## tetragonal Cs2WOF5 (space group I4mm)
r2SCAN+U results
mean Bader charge on cesium atoms: 0.94 e
mean Bader charge on tungsten atoms: 2.97 e
mean Bader charge on oxygen atoms: -1.04 e
mean Bader charge on fluorine atoms: -0.76 e

## YbTaH7 (space group P21/m)
DFT (r2SCAN) results
(ρλ)_max (worst transport axis): 377 ×10⁻¹⁶ Ω m²